Relaxed structures from a DFT study of Al on Zn's site next to a vacancy of In in InGaZnO4 (P2/m)

They can include metastable forms and reference structures, such as a clean host or a free molecule. Learned potentials proposed many of the starting structures, and made any amorphous part.

A periodic cell (AlGa24In23O96Zn23, net moment 2 μB), relaxed in HSE06:
167
Lattice="-6.6269 -7.6318 8.5523 -6.6422 7.5823 -8.6074 -3.3892 -9.5682 -8.6349" pbc="T T T"
O -9.956 -1.947 -15.034
Ga -8.366 -2.922 -14.675
O -13.33 -5.799 -12.842
O -6.73 -5.783 -12.794
O -8.376 -2.924 -12.777
O -10.004 -0.102 -12.784
O -10 -5.774 -12.705
O -11.63 -2.919 -12.69
O -8.311 2.795 -12.654
In -8.35 -4.86 -11.663
In -11.675 -4.846 -11.704
In -6.683 -1.97 -11.655
In -8.333 0.877 -11.655
In -10.008 -1.989 -11.622
O -11.704 -6.754 -10.702
O -6.714 -3.884 -10.668
O -8.353 -1.035 -10.659
O -8.362 -6.735 -10.553
O -10.01 -3.901 -10.558
Zn -11.677 -6.737 -8.721
Zn -5.039 -6.715 -8.667
Zn -6.683 -3.869 -8.682
Zn -8.329 -1.018 -8.668
Ga -13.374 -9.608 -8.628
Ga -6.706 -9.573 -8.627
Ga -8.368 -6.733 -8.627
Ga -10.022 -3.887 -8.612
Ga -11.648 -1.016 -8.645
Ga -5.039 -1.002 -8.61
Ga -6.676 1.837 -8.569
Ga -8.307 4.721 -8.608
O -10.051 -2.006 -8.452
O -13.396 -7.727 -8.419
O -8.406 -4.849 -8.397
O -6.697 3.721 -8.357
O -6.752 -7.68 -8.34
O -9.973 -7.647 -8.3
O -11.625 -4.803 -8.322
O -4.97 -4.777 -8.283
O -6.624 -1.935 -8.295
O -8.277 0.915 -8.273
O -13.419 -9.645 -6.517
O -6.715 -9.62 -6.485
O -15.06 -6.781 -6.518
O -11.673 -1.036 -6.514
O -8.343 4.721 -6.465
O -9.965 -9.545 -6.359
O -8.402 -6.735 -6.433
O -10.056 -3.88 -6.45
O -3.388 -3.857 -6.436
O -13.264 -3.835 -6.39
O -5.046 -1.017 -6.443
O -6.697 1.829 -6.426
O -11.618 -6.682 -6.347
O -4.932 -6.667 -6.348
O -6.599 -3.818 -6.315
O -8.259 -0.983 -6.316
O -9.909 1.883 -6.337
O -4.918 4.793 -6.34
Ga -8.342 -10.53 -6.19
Ga -10 -7.658 -6.165
Zn -11.681 -10.559 -6.113
Zn -13.333 -7.688 -6.11
Zn -6.685 -7.66 -6.101
Ga -3.358 -7.657 -6.082
Ga -11.653 -4.804 -6.139
Zn -8.335 -4.799 -6.069
Ga -4.981 -4.78 -6.114
Ga -6.635 -1.938 -6.103
Ga -8.298 0.908 -6.125
Zn -6.643 3.773 -6.055
Zn -5.027 -10.519 -6.049
Zn -9.987 -1.95 -6.03
Zn -4.985 0.916 -6.02
O -13.127 -2.028 -4.321
O -8.345 -10.527 -4.244
O -10.014 -7.665 -4.222
O -11.691 -4.784 -4.196
O -4.982 -4.788 -4.172
O -3.477 -2.009 -4.172
O -6.633 -1.927 -4.163
O -8.309 0.913 -4.187
O -9.99 -13.392 -4.093
O -11.66 -10.541 -4.127
O -13.299 -7.688 -4.123
O -6.65 -7.643 -4.109
O -8.314 -4.768 -4.082
O -11.598 0.895 -4.076
O -9.994 -1.916 -4.05
O -4.976 0.924 -4.05
In -11.677 -12.476 -3.125
In -8.358 -12.445 -3.119
In -10.007 -9.585 -3.143
In -6.688 -9.568 -3.124
In -11.655 -6.719 -3.107
In -8.336 -6.696 -3.112
In -5.022 -6.701 -3.068
In -9.998 -3.844 -3.075
In -6.655 -3.836 -3.069
In -8.31 -0.987 -3.075
In -9.963 1.868 -3.08
In -6.629 1.876 -3.055
In -13.353 -3.878 -2.985
In -3.31 -3.86 -2.953
In -11.628 -0.951 -2.953
In -3.266 1.792 -3.033
In -4.988 -0.934 -2.934
O -11.7 -14.352 -2.076
O -6.714 -11.481 -2.114
O -8.361 -8.628 -2.136
O -10.014 -5.769 -2.098
O -11.681 -2.909 -2.068
O -8.343 -14.329 -1.983
O -10.004 -11.469 -1.999
O -11.644 -8.637 -1.996
O -5.033 -8.616 -1.969
O -13.298 -5.814 -1.962
O -3.371 -5.806 -2.043
O -6.669 -5.748 -1.972
O -8.317 -2.884 -1.962
O -5.006 -2.897 -2.047
O -6.712 -0.026 -2.026
O -1.706 -3.036 -1.862
O -9.922 -0.024 -1.921
O -3.501 0.052 -1.835
Zn -8.335 -8.582 -0.177
Ga -8.376 -14.365 -0.061
Ga -10.008 -11.493 -0.071
Zn -6.691 -11.499 -0.14
Zn -9.979 -5.753 -0.095
Zn -3.335 -5.732 -0.053
Zn -11.633 -2.9 -0.072
Zn -5.001 -2.887 -0.051
Ga -6.671 -5.755 -0.012
Ga -8.323 -2.902 -0.018
Zn -6.644 -0.024 -0.048
O -8.414 -12.481 0.15
O -9.962 -15.401 0.216
O -10.033 -9.6 0.162
O -6.634 -9.531 0.249
O -11.694 -6.764 0.154
O -5.054 -6.728 0.15
O -6.717 -3.868 0.16
O -8.378 -1.024 0.225
O -11.683 -0.9 0.223
O -1.557 -0.901 0.189
O -8.271 -6.682 0.26
O -9.927 -3.804 0.263
O -3.285 -3.784 0.346
O -4.93 -0.954 0.362
O -6.663 -5.766 2.084
O -9.92 -5.713 2.186
O -8.34 -2.935 2.152
Ga -6.647 -9.532 2.266
O -8.232 -8.55 2.272
O -4.928 -2.851 2.284
Zn -9.936 -9.537 2.367
Zn -8.33 -12.422 2.531
Ga -8.278 -6.653 2.49
Ga -9.94 -3.845 2.469
Ga -3.303 -3.808 2.453
Zn -4.986 -6.688 2.559
Zn -6.636 -3.851 2.568
O -8.268 -6.485 4.332
In -6.676 -5.796 5.538
O -6.46 -7.531 6.729
Al -6.604 -7.616 8.486

A periodic cell (AlGa24In23O96Zn23, charge +1, net moment 1 μB), relaxed in HSE06:
167
Lattice="-6.6269 -7.6318 8.5523 -6.6422 7.5823 -8.6074 -3.3892 -9.5682 -8.6349" pbc="T T T"
O -9.931 -1.957 -15.046
Ga -8.361 -2.928 -14.64
O -13.235 -5.735 -12.806
O -6.755 -5.731 -12.807
O -8.373 -2.911 -12.757
O -9.989 -0.087 -12.805
O -9.981 -5.752 -12.697
O -11.606 -2.894 -12.691
O -8.315 2.807 -12.695
In -11.622 -4.807 -11.659
In -8.338 0.904 -11.684
In -8.371 -4.84 -11.627
In -10 -1.956 -11.625
In -6.702 -1.932 -11.634
O -11.595 -6.725 -10.65
O -6.795 -3.808 -10.604
O -8.37 -0.985 -10.647
O -8.345 -6.738 -10.545
O -9.997 -3.851 -10.521
Zn -4.983 -6.753 -8.798
Zn -11.637 -6.749 -8.673
Zn -8.349 -0.983 -8.66
Ga -13.378 -9.625 -8.641
Ga -6.7 -9.586 -8.606
Ga -14.967 -6.778 -8.631
Ga -8.349 -6.753 -8.617
Ga -10.019 -3.87 -8.576
Zn -6.7 -3.861 -8.619
Ga -5.03 -0.999 -8.596
Ga -6.697 1.845 -8.603
Ga -8.303 4.725 -8.597
O -13.338 -7.777 -8.376
O -6.724 -7.712 -8.382
O -8.42 -4.866 -8.382
O -10.073 -1.973 -8.394
O -6.717 3.72 -8.377
O -9.94 -7.698 -8.296
O -11.609 -4.808 -8.283
O -4.973 -4.806 -8.315
O -6.645 -1.901 -8.273
O -8.313 0.957 -8.272
O -15.047 -6.798 -6.554
O -13.403 -9.699 -6.515
O -6.729 -9.649 -6.474
O -8.38 -6.766 -6.452
O -5.025 -1.007 -6.457
O -8.343 4.725 -6.478
O -11.585 -6.707 -6.356
O -4.915 -6.7 -6.384
O -10.041 -3.86 -6.436
O -3.416 -3.854 -6.442
O -13.242 -3.822 -6.355
O -6.605 -3.819 -6.36
O -11.695 -0.96 -6.352
O -6.718 1.839 -6.408
O -4.923 4.803 -6.374
O -9.962 -9.593 -6.35
O -8.275 -0.945 -6.304
O -9.951 1.905 -6.287
Ga -8.346 -10.562 -6.16
Ga -9.976 -7.695 -6.166
Ga -11.637 -4.816 -6.164
Ga -4.993 -4.809 -6.17
Ga -6.641 -1.92 -6.157
Zn -11.673 -10.576 -6.063
Zn -13.306 -7.719 -6.134
Zn -6.66 -7.677 -6.117
Ga -3.345 -7.671 -6.102
Zn -8.334 -4.822 -6.096
Ga -8.324 0.938 -6.12
Zn -5.011 -10.514 -6.043
Zn -10.004 -1.922 -6.047
Zn -3.34 -1.932 -6.005
Zn -4.999 0.93 -6.025
Zn -6.643 3.777 -6.04
O -8.347 -10.606 -4.208
O -10 -7.712 -4.222
O -11.662 -4.831 -4.227
O -5.01 -4.808 -4.23
O -13.265 -1.955 -4.188
O -6.658 -1.924 -4.221
O -8.368 0.955 -4.164
O -11.658 -10.581 -4.066
O -13.303 -7.69 -4.145
O -6.65 -7.655 -4.121
O -8.309 -4.807 -4.113
O -10.024 -1.899 -4.047
O -3.308 -1.921 -4.038
O -4.968 0.948 -4.043
In -9.992 -9.612 -3.1
In -6.67 -9.56 -3.12
In -11.651 -6.737 -3.119
In -8.338 -6.732 -3.101
In -5.018 -6.686 -3.115
In -13.317 -3.885 -3.101
In -9.984 -3.889 -3.134
In -6.658 -3.842 -3.147
In -3.338 -3.818 -3.082
In -8.318 -0.968 -3.128
In -4.971 -0.965 -3.059
In -3.241 1.888 -3.074
In -8.239 -12.45 -2.981
In -11.795 -12.415 -2.988
In -6.6 1.882 -3.048
In -9.895 1.962 -2.963
In -11.663 -1.123 -2.905
O -11.775 -14.247 -2.156
O -9.986 -11.591 -2.056
O -8.344 -8.664 -2.118
O -10.011 -5.786 -2.115
O -3.38 -5.739 -2.097
O -5.038 -2.907 -2.098
O -6.684 -0.06 -2.071
O -6.629 -11.413 -2.05
O -11.655 -8.636 -1.998
O -5.011 -8.57 -1.981
O -13.319 -5.791 -1.997
O -6.67 -5.745 -1.999
O -11.636 -3.041 -2.039
O -8.318 -2.888 -2.036
O -10.031 0.011 -2.016
O -1.681 -2.868 -1.917
O -3.32 -0.031 -1.886
O -8.031 -14.172 -1.841
Zn -6.668 -11.455 -0.067
Zn -8.327 -8.65 -0.111
Ga -5.019 -8.591 -0.071
Ga -6.74 -5.785 -0.077
Zn -10.008 -5.745 -0.115
Zn -3.343 -5.696 -0.13
Ga -8.32 -2.895 -0.14
Zn -4.981 -2.886 -0.139
Zn -6.633 -0.052 -0.087
Ga -10.011 -11.506 -0.037
Zn -11.628 -2.923 -0.049
O -9.918 -15.434 0.122
O -10.062 -9.639 0.066
O -11.722 -6.75 0.14
O -8.388 -1.043 0.15
O -11.671 -0.901 0.134
O -8.403 -12.441 0.21
O -8.329 -6.711 0.178
O -5.066 -6.708 0.166
O -6.728 -3.865 0.154
O -1.558 -0.897 0.2
O -6.577 -9.509 0.304
O -9.878 -3.784 0.296
O -3.281 -3.771 0.317
O -4.914 -0.972 0.33
O -6.79 -5.812 2.012
O -8.262 -8.612 2.169
O -9.939 -5.69 2.175
Zn -5.044 -6.621 2.33
Zn -6.631 -3.899 2.322
O -8.289 -2.94 2.289
O -4.944 -2.885 2.318
Zn -8.327 -12.407 2.474
Ga -6.632 -9.521 2.467
Ga -8.364 -6.729 2.459
Ga -9.924 -3.822 2.454
Ga -3.29 -3.791 2.502
O -8.506 -6.83 4.3
O -5.264 -5.716 4.352
O -5.912 -4.59 4.352
In -8.269 -8.529 5.508
O -6.618 -7.83 6.651
Al -6.595 -7.635 8.42

A periodic cell (AlGa24In23O96Zn23), relaxed in HSE06:
167
Lattice="-6.6269 -7.6318 8.5523 -6.6422 7.5823 -8.6074 -3.3892 -9.5682 -8.6349" pbc="T T T"
O -9.934 -1.957 -15.048
Ga -8.363 -2.928 -14.643
O -13.238 -5.737 -12.808
O -6.755 -5.734 -12.813
O -8.374 -2.912 -12.76
O -9.989 -0.088 -12.804
O -9.982 -5.753 -12.699
O -11.605 -2.896 -12.691
O -8.315 2.807 -12.697
In -11.623 -4.809 -11.66
In -8.337 0.904 -11.683
In -8.369 -4.841 -11.63
In -9.999 -1.958 -11.624
In -6.7 -1.933 -11.638
O -11.597 -6.726 -10.652
O -6.788 -3.813 -10.61
O -8.368 -0.987 -10.647
O -8.345 -6.74 -10.547
O -9.996 -3.854 -10.522
Zn -4.984 -6.753 -8.8
Zn -11.638 -6.75 -8.675
Zn -8.348 -0.984 -8.66
Ga -13.379 -9.624 -8.642
Ga -6.699 -9.587 -8.608
Ga -14.969 -6.779 -8.632
Ga -8.348 -6.753 -8.619
Ga -10.018 -3.871 -8.578
Zn -6.698 -3.863 -8.626
Ga -5.03 -0.999 -8.598
Ga -6.698 1.846 -8.603
Ga -8.304 4.726 -8.599
O -13.339 -7.775 -8.376
O -6.724 -7.713 -8.384
O -8.417 -4.866 -8.385
O -10.071 -1.974 -8.395
O -6.718 3.722 -8.379
O -9.939 -7.697 -8.299
O -11.609 -4.809 -8.286
O -4.972 -4.808 -8.312
O -6.643 -1.904 -8.275
O -8.313 0.957 -8.273
O -15.049 -6.8 -6.554
O -13.405 -9.698 -6.519
O -6.728 -9.649 -6.477
O -8.378 -6.766 -6.455
O -5.027 -1.006 -6.458
O -8.344 4.725 -6.48
O -9.96 -9.592 -6.355
O -11.585 -6.708 -6.359
O -4.915 -6.702 -6.386
O -10.04 -3.863 -6.441
O -3.415 -3.855 -6.443
O -13.242 -3.824 -6.359
O -6.604 -3.819 -6.361
O -11.695 -0.964 -6.36
O -6.717 1.841 -6.412
O -4.925 4.803 -6.377
O -8.273 -0.945 -6.31
O -9.952 1.904 -6.288
Ga -8.345 -10.562 -6.162
Ga -9.976 -7.695 -6.168
Ga -11.637 -4.817 -6.166
Ga -4.993 -4.811 -6.173
Ga -6.641 -1.922 -6.158
Zn -11.673 -10.574 -6.069
Zn -13.306 -7.719 -6.135
Zn -6.659 -7.678 -6.118
Ga -3.346 -7.673 -6.101
Zn -8.332 -4.821 -6.098
Zn -10.002 -1.924 -6.05
Ga -8.324 0.937 -6.121
Zn -5.011 -10.514 -6.043
Zn -3.341 -1.933 -6.01
Zn -5 0.931 -6.028
Zn -6.643 3.778 -6.042
O -8.344 -10.604 -4.21
O -9.998 -7.71 -4.225
O -11.661 -4.83 -4.229
O -5.009 -4.809 -4.232
O -13.268 -1.954 -4.193
O -6.656 -1.925 -4.222
O -8.363 0.954 -4.167
O -11.657 -10.576 -4.074
O -13.303 -7.689 -4.147
O -6.649 -7.656 -4.123
O -8.308 -4.808 -4.115
O -10.019 -1.901 -4.053
O -3.307 -1.92 -4.043
O -4.966 0.948 -4.047
In -9.992 -9.61 -3.104
In -6.671 -9.561 -3.12
In -11.651 -6.736 -3.121
In -8.337 -6.732 -3.103
In -5.018 -6.687 -3.114
In -13.316 -3.883 -3.103
In -9.983 -3.887 -3.134
In -6.658 -3.843 -3.148
In -3.337 -3.819 -3.085
In -8.316 -0.969 -3.127
In -4.971 -0.965 -3.061
In -6.601 1.881 -3.05
In -3.241 1.887 -3.077
In -8.244 -12.45 -2.984
In -11.786 -12.419 -3.002
In -9.898 1.958 -2.966
In -11.662 -1.115 -2.917
O -11.776 -14.25 -2.157
O -9.986 -11.585 -2.052
O -6.63 -11.416 -2.051
O -8.345 -8.662 -2.118
O -10.012 -5.784 -2.115
O -3.38 -5.739 -2.096
O -5.037 -2.907 -2.099
O -6.681 -0.06 -2.071
O -11.654 -8.634 -1.999
O -5.012 -8.571 -1.979
O -13.319 -5.789 -1.997
O -6.67 -5.745 -1.999
O -11.638 -3.033 -2.044
O -8.316 -2.889 -2.033
O -10.027 0.01 -2.012
O -1.683 -2.867 -1.919
O -3.32 -0.031 -1.888
O -8.034 -14.173 -1.843
Zn -6.669 -11.458 -0.069
Zn -8.328 -8.65 -0.113
Ga -5.019 -8.592 -0.067
Ga -6.739 -5.785 -0.077
Zn -10.009 -5.745 -0.117
Zn -3.344 -5.696 -0.129
Zn -11.629 -2.919 -0.056
Ga -8.32 -2.895 -0.135
Zn -4.982 -2.887 -0.139
Zn -6.632 -0.052 -0.086
Ga -10.011 -11.505 -0.039
O -9.919 -15.435 0.119
O -10.062 -9.637 0.072
O -11.722 -6.749 0.14
O -11.674 -0.899 0.134
O -8.403 -12.442 0.211
O -8.329 -6.711 0.18
O -5.066 -6.709 0.166
O -6.726 -3.867 0.155
O -8.387 -1.042 0.153
O -1.558 -0.897 0.199
O -6.58 -9.511 0.302
O -9.882 -3.784 0.293
O -3.281 -3.771 0.318
O -4.912 -0.974 0.328
O -6.789 -5.812 2.012
O -8.262 -8.612 2.166
O -9.939 -5.692 2.171
Zn -5.044 -6.624 2.333
Zn -6.632 -3.898 2.325
O -8.292 -2.94 2.278
O -4.944 -2.885 2.317
Ga -9.927 -3.823 2.448
Zn -8.327 -12.41 2.473
Ga -6.634 -9.524 2.462
Ga -8.364 -6.73 2.454
Ga -3.29 -3.792 2.5
O -8.504 -6.83 4.296
O -5.272 -5.716 4.35
O -5.922 -4.59 4.352
In -8.269 -8.529 5.504
O -6.621 -7.83 6.649
Al -6.597 -7.635 8.418

A periodic cell (AlGa24In23O96Zn23, charge +1, net moment 1 μB), relaxed in HSE06:
167
Lattice="-6.6269 -7.6318 8.5523 -6.6422 7.5823 -8.6074 -3.3892 -9.5682 -8.6349" pbc="T T T"
O -9.952 -1.943 -15.057
Ga -8.365 -2.923 -14.677
O -13.332 -5.796 -12.845
O -6.718 -5.827 -12.779
O -8.378 -2.922 -12.781
O -10.003 -0.104 -12.784
O -9.998 -5.774 -12.708
O -11.623 -2.915 -12.701
O -8.311 2.79 -12.655
In -11.674 -4.839 -11.708
In -8.362 -4.845 -11.671
In -6.684 -1.969 -11.656
In -8.331 0.877 -11.651
In -10.011 -1.985 -11.617
O -11.705 -6.748 -10.706
O -6.715 -3.893 -10.677
O -8.352 -1.036 -10.658
O -10.013 -3.895 -10.559
O -8.396 -6.714 -10.529
Zn -11.681 -6.732 -8.725
Zn -5.036 -6.719 -8.653
Zn -6.682 -3.865 -8.687
Zn -8.328 -1.017 -8.666
Ga -13.374 -9.611 -8.632
Ga -6.701 -9.583 -8.628
Ga -15.005 -6.776 -8.637
Ga -8.381 -6.724 -8.592
Ga -10.027 -3.879 -8.613
Ga -5.034 -0.999 -8.62
Ga -6.67 1.836 -8.569
Ga -8.305 4.714 -8.609
O -10.058 -1.998 -8.454
O -13.39 -7.731 -8.416
O -6.756 -7.683 -8.376
O -8.408 -4.836 -8.39
O -6.691 3.718 -8.355
O -9.984 -7.651 -8.297
O -11.628 -4.798 -8.327
O -4.969 -4.782 -8.308
O -6.616 -1.931 -8.302
O -8.274 0.919 -8.27
O -13.421 -9.649 -6.526
O -6.715 -9.621 -6.5
O -15.066 -6.784 -6.529
O -8.4 -6.737 -6.452
O -10.062 -3.874 -6.454
O -11.678 -1.026 -6.513
O -8.343 4.716 -6.468
O -9.967 -9.552 -6.37
O -11.623 -6.679 -6.35
O -4.928 -6.673 -6.37
O -3.392 -3.864 -6.446
O -13.267 -3.834 -6.393
O -5.041 -1.012 -6.442
O -6.687 1.824 -6.422
O -6.591 -3.816 -6.325
O -8.256 -0.984 -6.326
O -9.914 1.879 -6.332
O -4.908 4.789 -6.332
Ga -8.343 -10.532 -6.204
Ga -10.008 -7.662 -6.184
Zn -11.684 -10.562 -6.124
Zn -5.025 -10.522 -6.059
Zn -13.331 -7.692 -6.115
Zn -6.681 -7.665 -6.114
Ga -3.358 -7.661 -6.072
Ga -11.656 -4.803 -6.145
Zn -8.335 -4.789 -6.091
Ga -4.982 -4.784 -6.117
Ga -6.632 -1.936 -6.113
Ga -8.296 0.906 -6.136
Zn -6.641 3.771 -6.06
Zn -9.987 -1.944 -6.04
Zn -4.983 0.913 -6.005
O -8.346 -10.531 -4.258
O -13.121 -2.031 -4.315
O -10.016 -7.668 -4.244
O -11.693 -4.784 -4.202
O -4.982 -4.796 -4.179
O -3.478 -2.013 -4.172
O -6.631 -1.924 -4.171
O -8.308 0.909 -4.194
O -9.999 -13.431 -4.082
O -11.665 -10.547 -4.135
O -13.303 -7.692 -4.129
O -6.643 -7.641 -4.128
O -8.312 -4.765 -4.105
O -9.995 -1.909 -4.057
O -11.615 0.907 -4.056
O -4.964 0.936 -4.031
In -10.01 -9.586 -3.168
In -8.338 -6.697 -3.159
In -11.676 -12.47 -3.126
In -8.349 -12.432 -3.132
In -6.683 -9.566 -3.147
In -11.658 -6.721 -3.126
In -5.02 -6.703 -3.074
In -9.999 -3.844 -3.1
In -6.655 -3.835 -3.09
In -8.31 -0.99 -3.078
In -9.948 1.869 -3.091
In -6.648 1.877 -3.063
In -13.35 -3.883 -2.983
In -3.308 -3.865 -2.953
In -11.622 -0.958 -2.95
In -4.992 -0.942 -2.938
In -3.357 1.84 -2.916
O -8.363 -8.624 -2.172
O -11.701 -14.382 -2.095
O -6.713 -11.468 -2.12
O -10.005 -5.775 -2.124
O -11.672 -2.916 -2.071
O -5.01 -2.904 -2.053
O -8.312 -14.308 -1.965
O -10.001 -11.473 -2.012
O -11.636 -8.638 -2.004
O -5.042 -8.612 -1.971
O -13.291 -5.82 -1.962
O -6.681 -5.753 -1.989
O -3.374 -5.81 -2.043
O -8.319 -2.893 -1.971
O -6.71 -0.026 -2.031
O -1.705 -3.039 -1.863
O -9.923 -0.02 -1.927
O -3.472 0.034 -1.852
Zn -8.337 -8.615 -0.24
Ga -10.006 -11.497 -0.078
Zn -6.691 -11.493 -0.145
Zn -9.997 -5.747 -0.149
Ga -6.657 -5.746 -0.057
Zn -3.333 -5.733 -0.054
Zn -11.627 -2.906 -0.076
Zn -4.999 -2.891 -0.059
Zn -6.648 -0.028 -0.052
Ga -5.012 -8.593 -0.039
Ga -8.325 -2.909 -0.032
O -5.062 -6.72 0.15
O -9.955 -15.401 0.173
O -8.409 -12.473 0.151
O -10.023 -9.599 0.162
O -11.68 -6.76 0.155
O -6.72 -3.876 0.16
O -8.381 -1.035 0.218
O -11.682 -0.907 0.203
O -1.558 -0.907 0.189
O -6.648 -9.517 0.258
O -8.27 -6.7 0.254
O -9.922 -3.823 0.275
O -3.286 -3.788 0.346
O -4.928 -0.958 0.346
O -6.678 -5.768 2.099
O -9.898 -5.724 2.22
O -8.338 -2.941 2.163
Ga -6.641 -9.537 2.272
O -8.233 -8.554 2.343
Ga -8.283 -6.684 2.272
O -4.933 -2.856 2.282
Zn -9.947 -9.551 2.363
Ga -3.303 -3.81 2.448
Zn -8.331 -12.42 2.533
Ga -9.935 -3.847 2.469
Zn -4.991 -6.684 2.574
Zn -6.634 -3.847 2.566
O -8.27 -6.509 4.296
In -6.59 -5.75 5.657
O -6.493 -7.554 6.713
Al -6.606 -7.624 8.488

A periodic cell (AlGa24In23O96Zn23, charge -1, net moment 1 μB), relaxed in HSE06:
167
Lattice="-6.6269 -7.6318 8.5523 -6.6422 7.5823 -8.6074 -3.3892 -9.5682 -8.6349" pbc="T T T"
O -9.97 -1.947 -15.005
Ga -8.371 -2.92 -14.688
O -13.332 -5.804 -12.838
O -6.731 -5.781 -12.802
O -8.378 -2.919 -12.78
O -10.002 -0.095 -12.778
O -10.009 -5.774 -12.708
O -11.639 -2.919 -12.67
O -8.329 2.792 -12.684
In -11.681 -4.852 -11.689
In -8.353 -4.857 -11.678
In -6.685 -1.965 -11.665
In -8.321 0.9 -11.655
In -10.008 -1.982 -11.615
O -11.711 -6.771 -10.706
O -6.715 -3.883 -10.677
O -8.346 -1.023 -10.663
O -8.363 -6.736 -10.564
O -10.003 -3.902 -10.562
Zn -11.678 -6.751 -8.723
Zn -5.04 -6.72 -8.673
Zn -6.683 -3.869 -8.692
Zn -8.327 -1.013 -8.67
Ga -6.705 -9.576 -8.631
Ga -8.366 -6.738 -8.638
Ga -10.017 -3.891 -8.614
Ga -11.661 -1.026 -8.608
Ga -5.037 -0.998 -8.616
Ga -6.676 1.856 -8.618
Ga -8.304 4.718 -8.622
O -10.041 -2.01 -8.462
O -13.406 -7.742 -8.439
O -8.398 -4.857 -8.405
O -9.965 -7.656 -8.311
O -6.752 -7.683 -8.345
O -11.611 -4.82 -8.345
O -4.977 -4.784 -8.288
O -6.62 -1.937 -8.303
O -8.266 0.927 -8.294
O -6.697 3.726 -8.332
O -13.42 -9.648 -6.519
O -6.714 -9.621 -6.487
O -15.065 -6.795 -6.529
O -10.053 -3.888 -6.472
O -11.66 -1.025 -6.538
O -5.041 -1.015 -6.451
O -8.347 4.73 -6.458
O -9.964 -9.551 -6.364
O -11.618 -6.703 -6.374
O -8.402 -6.741 -6.434
O -13.268 -3.869 -6.439
O -3.396 -3.854 -6.448
O -6.694 1.829 -6.419
O -4.935 -6.669 -6.347
O -6.601 -3.816 -6.318
O -8.251 -0.977 -6.338
O -9.897 1.889 -6.349
O -4.919 4.793 -6.331
Ga -8.339 -10.53 -6.18
Ga -9.999 -7.664 -6.164
Ga -11.654 -4.816 -6.153
Zn -11.688 -10.556 -6.115
Zn -13.335 -7.697 -6.119
Zn -6.686 -7.663 -6.09
Ga -3.363 -7.661 -6.074
Zn -8.338 -4.803 -6.07
Ga -4.984 -4.78 -6.116
Ga -6.632 -1.935 -6.109
Ga -8.29 0.911 -6.13
Zn -6.645 3.773 -6.067
Zn -5.03 -10.517 -6.028
Zn -9.988 -1.953 -6.042
Zn -4.989 0.919 -6.03
O -13.082 -2.062 -4.306
O -8.341 -10.523 -4.234
O -10.01 -7.672 -4.222
O -11.656 -4.827 -4.226
O -4.984 -4.79 -4.177
O -3.48 -2.006 -4.182
O -6.63 -1.925 -4.17
O -8.312 0.908 -4.192
O -9.99 -13.388 -4.095
O -11.656 -10.537 -4.128
O -13.299 -7.686 -4.132
O -6.65 -7.65 -4.098
O -8.309 -4.778 -4.085
O -9.951 -1.933 -4.074
O -11.604 0.911 -4.107
O -4.979 0.922 -4.055
In -11.678 -12.476 -3.132
In -8.356 -12.447 -3.111
In -10.004 -9.581 -3.13
In -6.687 -9.569 -3.082
In -11.659 -6.705 -3.111
In -8.336 -6.701 -3.098
In -5.019 -6.703 -3.059
In -13.346 -3.781 -3.116
In -10.004 -3.846 -3.088
In -6.654 -3.835 -3.078
In -11.713 -1.008 -3.09
In -8.327 -0.992 -3.071
In -9.979 1.845 -3.079
In -6.637 1.873 -3.067
In -3.301 -3.857 -2.96
In -3.27 1.793 -3.042
In -4.992 -0.935 -2.941
O -11.703 -14.353 -2.082
O -6.719 -11.493 -2.094
O -8.364 -8.627 -2.112
O -10.008 -5.77 -2.098
O -11.653 -2.928 -2.061
O -5.003 -2.896 -2.053
O -8.351 -14.333 -1.989
O -10.011 -11.471 -2.001
O -11.65 -8.631 -2.002
O -5.025 -8.609 -1.957
O -13.294 -5.77 -1.998
O -3.37 -5.8 -2.045
O -6.664 -5.742 -1.974
O -8.308 -2.894 -1.962
O -9.96 -0.05 -1.952
O -6.717 -0.031 -2.031
O -1.702 -3.065 -1.861
O -3.507 0.055 -1.839
Ga -8.385 -14.375 -0.068
Ga -10.015 -11.493 -0.071
Zn -6.69 -11.485 -0.094
Zn -8.302 -8.594 -0.123
Zn -9.98 -5.751 -0.1
Zn -3.332 -5.726 -0.057
Zn -11.634 -2.9 -0.098
Zn -4.996 -2.885 -0.058
Zn -6.645 -0.03 -0.053
Ga -6.668 -5.75 -0.014
Ga -8.322 -2.902 -0.025
Ga -10.005 -0.052 -0.035
O -8.43 -12.494 0.142
O -10.039 -9.602 0.15
O -11.703 -6.757 0.139
O -5.051 -6.718 0.146
O -9.972 -15.412 0.213
O -8.271 -6.668 0.245
O -6.712 -3.861 0.162
O -8.389 -1.022 0.209
O -11.699 -0.901 0.246
O -1.557 -0.9 0.174
O -6.621 -9.54 0.254
O -9.925 -3.801 0.277
O -3.285 -3.778 0.35
O -4.929 -0.955 0.36
O -6.667 -5.76 2.077
O -8.223 -8.549 2.219
O -9.923 -5.716 2.178
O -8.336 -2.929 2.153
O -4.926 -2.849 2.291
Zn -9.919 -9.53 2.36
Zn -8.333 -12.429 2.504
Ga -6.617 -9.547 2.464
Ga -8.277 -6.664 2.477
Zn -4.981 -6.682 2.531
Ga -9.94 -3.845 2.454
Ga -3.299 -3.804 2.459
Zn -6.636 -3.85 2.568
O -8.278 -6.466 4.317
In -6.677 -5.804 5.523
O -6.436 -7.522 6.714
Al -6.608 -7.62 8.453
